Simulation summary

Calculations on the aqueous cleavage of the Ga-Sb bond of GaCl2(H2O)-SbH2 (a cluster model of GaSb) by H3PO4 (3 further explicit waters, etchant at 1 mol/L, direct path with no adduct) with PBE0-D3(BJ)/SMD//B3LYP-D4 (remark: this method missed its lab check; includes the metal's uptake of water; the metal may hold too few waters) yield a G_rel of the reactant complex (RC) at 25 °C, with the infinitely separated reactants set to zero of -0.3 kJ mol⁻¹, a ΔG(25 °C) for separated reactants → TS (Ga–Sb cleavage with Ga–O formation and 2 H transfers) of 98.8 kJ mol⁻¹ and a ΔG(separated reactants → product complex) at 25 °C of 6.3 kJ mol⁻¹.

Calculations on the aqueous cleavage of the Si-Br bond of Si(SiH3)3-Br (a cluster model of silicon after a halogen's etch) by HF (2 further explicit waters, etchant at 1 mol/L, associative path) with r2SCAN-D4/SMD//B3LYP-D4 (remark: this method missed its lab check) yield a G_rel of the reactant complex (RC) at 25 °C, with the infinitely separated reactants set to zero of 30.0 kJ mol⁻¹, a ΔG‡(TS1) vs. separated reactants (Si–F formation + H transfer, 25 °C) of 30.4 kJ mol⁻¹, a ΔGIM relative to the sum of the isolated reactants (adduct intermediate, T = 25 °C) of 15.4 kJ mol⁻¹, a free-energy change from the separated reactants to the second transition state (Si–Br bond scission accompanied by hydrogen transfer) at 25 °C of 45.9 kJ mol⁻¹ and a ΔG(separated reactants → product complex) at 25 °C of 1.6 kJ mol⁻¹.

Calculations on the GeH2(GeH3)-GeH3 + H2SO5 reaction in water (Ge–Ge bond oxidation, Ge cluster model) (one-step oxidation mechanism, with 3 additional explicit waters, etchant as a preformed complex at 1 M) with ωB97M-V/C-PCM//B3LYP-D4 (remark: this method missed its lab check) yield a G_rel of the reactant complex (RC) at 25 °C, with the infinitely separated reactants set to zero of 31.5 kJ mol⁻¹ and a ΔG(separated reactants → product complex) at 25 °C of -342.2 kJ mol⁻¹.

Calculations on aqueous Y-O scission with F⁻ as the etching species (Y(OH)2(H2O)-OY(OH)2(H2O) cluster for Y2O3) (with 3 extra explicit water molecules and 1 M etchant, route where the new group first attaches to the metal) with r2SCAN-D4/SMD//B3LYP-D4 (remark: this method missed its lab check; includes the metal's uptake of water; the metal may hold too few waters; forms with a further bridge, which can be much lower, were left out) yield a G_rel of the reactant complex (RC) at 25 °C, with the infinitely separated reactants set to zero of -57.5 kJ mol⁻¹, a relative Gibbs energy of TS1 (Y-F formation, 25 °C, separated reactants taken as zero) of -15.2 kJ mol⁻¹, a Gibbs free energy of the intermediate (bond intact, new non-water ligand on the metal) relative to the separated reactants at 25 °C of -79.6 kJ mol⁻¹, a ΔG(isolated reactants → transition state 2) for cleavage of the Y–O bond at 25 °C of -19.4 kJ mol⁻¹ and a ΔG(separated reactants → product complex) at 25 °C of -21.0 kJ mol⁻¹.

Calculations on the aqueous cleavage of the Ta-N bond of TaO(OH)2-NHTaO(OH)2 (a cluster model of the oxidised surface of a nitride of Ta) by F⁻ (3 further explicit waters, etchant at 1 mol/L, a path on which the metal first binds the new group) with r2SCAN-D4/SMD//B3LYP-D4 (remark: this method missed its lab check; includes the metal's uptake of water; the metal may hold too few waters; forms with a further bridge, which can be much lower, were left out) yield a G_rel of the reactant complex (RC) at 25 °C, with the infinitely separated reactants set to zero of -78.8 kJ mol⁻¹, a ΔG‡(TS1) vs. separated reactants (Ta–F formation + H transfer, 25 °C) of -71.9 kJ mol⁻¹, a Gibbs free energy of the intermediate (bond intact, new non-water ligand on the metal) relative to the separated reactants at 25 °C of -148.3 kJ mol⁻¹, a ΔG(isolated reactants → transition state 2) for cleavage of the Ta–N bond at 25 °C of -103.8 kJ mol⁻¹ and a ΔG(separated reactants → product complex) at 25 °C of -171.3 kJ mol⁻¹.

Calculations on the breaking of the Si-C bond in a cluster model of SiC or SiCO, Si(OH)F2-CH2SiH3, through acid hydrolysis with H3O⁺ in water (1 M etchant, 3 more waters treated explicitly, associative channel) with ωB97M-V/SMD//B3LYP-D4 (remark: this method missed its lab check; probably too high, as the hydronium must stay beside the bond) yield a G_rel of the reactant complex (RC) at 25 °C, with the infinitely separated reactants set to zero of 33.4 kJ mol⁻¹, a relative Gibbs energy of TS1 (Si-O formation, 25 °C, separated reactants taken as zero) of 59.7 kJ mol⁻¹, a ΔG(TS2) vs. separated reactants (Si–C scission, 3 H transfers, 25 °C) of 188.3 kJ mol⁻¹ and a ΔG(separated reactants → product complex) at 25 °C of -32.7 kJ mol⁻¹.

Calculations on the aqueous oxidation of the Ge-Ge bond of GeH2(GeH3)-GeH3 (a cluster model of germanium) by H2O2 with HF (one-step oxidation mechanism, with 3 additional explicit waters, etchant as a preformed complex at 1 M) with r2SCAN-D4/SMD//B3LYP-D4 (remark: this method missed its lab check) yield a G_rel of the reactant complex (RC) at 25 °C, with the infinitely separated reactants set to zero of 21.7 kJ mol⁻¹, a Gibbs energy of the transition state relative to the separated reactants (2 Ge-O bonds form, Ge-Ge breaks, O-O breaks and H transfer, 25 °C) of 107.5 kJ/mol and a ΔG(separated reactants → product complex) at 25 °C of -331.6 kJ mol⁻¹.

With LC-ωPBE-D3(BJ)/SMD//B3LYP-D4, we obtain for the Ta-O hydrolysis step in acidic wet etching of Ta2O5 (modeled by the TaO(OH)2-OTaO(OH)2 cluster) with aqueous H3O⁺ (1 further explicit water, etchant at 1 mol/L, hydrolysis) (remark: this method missed its lab check; includes the metal's uptake of water; the metal may hold too few waters; with so few waters the separated reactants lie too high, so the etchant seems too reactive; forms with a further bridge, which can be much lower, were left out) a G_rel of the reactant complex (RC) at 25 °C, with the infinitely separated reactants set to zero of -59.3 kJ mol⁻¹ and a ΔG(separated reactants → product complex) at 25 °C of 0.6 kJ mol⁻¹.

Calculations on the reaction of the H2F3⁻ anion with SiH2(GeH3)–GeH3 (model compound for SiGe) that cleaves the Si–Ge linkage in water (1 M etchant, 3 more waters treated explicitly, associative channel) with r2SCAN-D4/SMD//B3LYP-D4 (remark: this method missed its lab check) yield a G_rel of the reactant complex (RC) at 25 °C, with the infinitely separated reactants set to zero of 28.6 kJ mol⁻¹, a Gibbs energy change at 25 °C on going from the separated reactants to transition state 1 (Si-F formation accompanied by 2 H transfers) of 61.7 kJ mol⁻¹, a relative Gibbs energy of intermediate 1 (adduct, 25 °C, separated reactants = 0) of 52.0 kJ mol⁻¹, a relative free energy of the bond-cleaved second intermediate bearing a new group on its center (25 °C, sum of isolated reactants set to zero) of 80.1 kJ mol⁻¹, a TS3 Gibbs energy vs. free reactants (4 H transfers, 25 °C) of 80.0 kJ mol⁻¹ and a ΔG(separated reactants → product complex) at 25 °C of -33.4 kJ mol⁻¹.

With r2SCAN-D4/SMD//B3LYP-D4, we obtain for the aqueous oxidation of the Si-Si bond of Si(GeH3)(SiH3)(OH)-SiH3 (a cluster model of SiGe) by peracetic acid (microsolvated by 3 additional H2O, c(etchant) = 1 mol/L, oxidation in multiple steps) (remark: this method missed its lab check) a G_rel of the reactant complex (RC) at 25 °C, with the infinitely separated reactants set to zero of 20.0 kJ mol⁻¹, a Gibbs energy change at 25 °C on going from the separated reactants to transition state 1 (Si-O formation accompanied by 2 H transfers) of 66.4 kJ mol⁻¹, a relative Gibbs energy of intermediate 1 (adduct, 25 °C, separated reactants = 0) of 59.6 kJ mol⁻¹, a Gibbs free energy of the second transition state (H transfer) relative to the separated reactants at 25 °C of 64.3 kJ mol⁻¹, a ΔG of the second intermediate vs. separated reactants (adduct, 25 °C) of 62.7 kJ mol⁻¹ and a Gibbs energy of the third transition state relative to the separated reactants (Si-O forms, Si-Si breaks, O-O breaks and 3 H transfers, 25 °C) of 51.3 kJ/mol.

With r2SCAN-D4/SMD//B3LYP-D4, we obtain for the aqueous oxidation of the Ge-Sn bond of GeH3-SnH3 (a cluster model of GeSn) by HO2⁻ (3 further explicit waters, etchant at 1 mol/L, one-step oxidation) (remark: this method missed its lab check) a G_rel of the reactant complex (RC) at 25 °C, with the infinitely separated reactants set to zero of 20.0 kJ mol⁻¹, a Gibbs energy of the transition state relative to the separated reactants (Ge-O forms, Sn-O forms, Ge-Sn breaks, O-O breaks and H transfer, 25 °C) of 65.6 kJ/mol and a ΔG(separated reactants → product complex) at 25 °C of -321.2 kJ mol⁻¹.

With PBE0-D3(BJ)/SMD//B3LYP-D4, we obtain for acid hydrolysis of the Si–N bond in SiH(NH2)2-NHSiH3 (a cluster model of H-rich nitride or polysilazane) by H3O⁺ in aqueous solution (1 M etchant, 3 more waters treated explicitly, associative channel) (remark: this method missed its lab check) a G_rel of the reactant complex (RC) at 25 °C, with the infinitely separated reactants set to zero of -20.8 kJ mol⁻¹, a relative Gibbs energy of TS1 (Si-O formation, 25 °C, separated reactants taken as zero) of -0.6 kJ mol⁻¹, a relative Gibbs energy of intermediate 1 (adduct, 25 °C, separated reactants = 0) of -25.8 kJ mol⁻¹, a ΔG of the second intermediate vs. separated reactants (adduct, 25 °C) of -6.2 kJ mol⁻¹, a relative free energy ΔG of the adduct INT3 at 25 °C with the separated reactants as reference of -72.1 kJ mol⁻¹ and a free energy of the fourth transition state (forming the Si–O bond) with respect to the isolated reactants at 25 °C of -28.8 kJ mol⁻¹.

Calculations on the aqueous oxidation of the Ge-Ge bond of Ge(SiH3)2(OH)-GeH3 (a cluster model of SiGe) by HO2⁻ (extra explicit H2O: 3, etchant: 1 mol/L, mechanism: one-step oxidation) with r2SCAN-D4/SMD//B3LYP-D4 (remark: this method missed its lab check) yield a G_rel of the reactant complex (RC) at 25 °C, with the infinitely separated reactants set to zero of 1.9 kJ mol⁻¹, a Gibbs energy of the transition state relative to the separated reactants (2 Ge-O bonds form, Ge-Ge breaks, O-O breaks and H transfer, 25 °C) of 36.2 kJ/mol and a ΔG(separated reactants → product complex) at 25 °C of -345.8 kJ mol⁻¹.

Calculations on the aqueous cleavage of the Si-O bond of Si(CH3)2-O in the ring Si(CH3)2O(SiH2O)2 (a cluster model of a low-k organosilicate) by acid hydrolysis with H3O⁺ (1 M etchant, +3 explicit H2O, direct reaction, no adduct formed) with PBE0-D3(BJ)/SMD//B3LYP-D4 (remark: this method missed its lab check; probably too high, as the hydronium must stay beside the bond) yield a G_rel of the reactant complex (RC) at 25 °C, with the infinitely separated reactants set to zero of 30.4 kJ mol⁻¹, a transition-state free energy relative to infinitely separated reactants at 25 °C (new Si–O bond forms as old Si–O bond breaks, with 2 H transfers) of 102.6 kJ mol⁻¹ and a ΔG(separated reactants → product complex) at 25 °C of 35.4 kJ mol⁻¹.

Calculations on nucleophilic cleavage of the Si–O bond in SiH3-OH by aqueous F⁻ (1 M etchant, 3 more waters treated explicitly, associative channel) with ωB97M-V/SMD//B3LYP-D4 (remark: this method missed its lab check) yield a G_rel of the reactant complex (RC) at 25 °C, with the infinitely separated reactants set to zero of 21.2 kJ mol⁻¹, a relative Gibbs energy of TS1 (Si-F formation, 25 °C, separated reactants taken as zero) of 41.5 kJ mol⁻¹, a ΔGIM relative to the sum of the isolated reactants (adduct intermediate, T = 25 °C) of 30.0 kJ mol⁻¹ and a ΔG(separated reactants → product complex) at 25 °C of 30.7 kJ mol⁻¹.

With ωB97M-V/C-PCM//B3LYP-D4, we obtain for the aqueous cleavage of the Si-N bond of Si(OSiH3)(NH2)2-NHSiH3 (a cluster model of silicon oxynitride) by water (helped by H3PO4) (3 further explicit waters, etchant at 1 mol/L, associative path) (remark: this method missed its lab check) a G_rel of the reactant complex (RC) at 25 °C, with the infinitely separated reactants set to zero of 9.7 kJ mol⁻¹, a relative Gibbs energy of intermediate 1 (adduct, 25 °C, separated reactants = 0) of -14.9 kJ mol⁻¹, a relative Gibbs energy of TS2 (2 H transfers, 25 °C, separated reactants = 0) of 10.9 kJ mol⁻¹, a ΔG of the second intermediate vs. separated reactants (adduct, 25 °C) of -38.0 kJ mol⁻¹, a Gibbs energy of the third activated complex (Si-O bond forming) minus the summed Gibbs energies of the individual reactants at 25 °C of 6.1 kJ mol⁻¹ and a relative free energy ΔG of the adduct INT3 at 25 °C with the separated reactants as reference of -29.6 kJ mol⁻¹.